First-principles data

WC gives MoPt2-type WPt2 an electronic density of states near the Fermi level (within about 0.2 eV) of 0.556 states/eV per atom and an average Fermi velocity of 5.623 10⁵ m/s.
LDA predicts that AgCd2InO4 (space group I-42m) has a stiffness matrix element C44 of 6.76 GPa and a Hill-averaged Poisson ratio of 0.481.
r2SCAN predicts that SrVF6 (space group R-3m) (remark: without LO-TO splitting) has a highest Γ-point phonon frequency of 641 1/cm.
PBEsol gives RbZnAs (space group P-6m2) (remark: without LO-TO splitting) a highest Γ-point phonon frequency of 236 1/cm.